Simulation summary

| Formula | Case | Method | Mean d_N-W at the adsorbate-surface interface [Å] | Mean Bader charge of the largest adsorbed fragment of a molecule [e] | Change in cell dipole moment relative to the uninhibited surface, positive with the positive end outward [e Å] |
|---|---|---|---|---|---|
| W(110), with half a layer of O in threefold hollows (2×1) | full inhibitor layer of aniline (bound by aniline → C6H6N* + ½ H2), 1.70 nm² cell, 3.5 molecules per nm² | r2SCAN+rVV10 | 2.19 | -0.47 | 1.04 |